crystal, case, method, remark, result
α-cristobalite SiO2(101) surface with 4.9 single silanol groups per nm², "band of the O-H stretch of weakly hydrogen-bonded OH bonded to Si (the lower in wavenumber of 2 such; 2 modes per cell) at the reacting site after the step O-SiMe3* + AlCl3 → O-AlCl2* + SiMe3Cl (earlier: SiMe3(NMe2) binds at O-H and loses NMe2 as HNMe2), lateral cell size 1.6 nm²", r2SCAN+rVV10, such values missed their lab check in r2SCAN+rVV10; the product may have lower forms, min. harmonic freq. in the band 3666 1/cm; highest harmonic frequency in the band 3701 1/cm; harmonic frequency ω seen with the IR field perpendicular to the surface plane 3668 1/cm; harmonic frequency for in-plane polarization 3686 1/cm
OH-functionalized Si(111) surface with one group bonded to each top-layer Si, "band of the torsion of OH bonded to Si (2 modes per cell) at the reacting site after the step O-H* + HfCl4 → O-HfCl3* + HCl, lateral cell size 1.2 nm²", r2SCAN+rVV10, an idealized termination; the product may have lower forms, min. harmonic freq. in the band 489 1/cm; highest harmonic frequency in the band 522 1/cm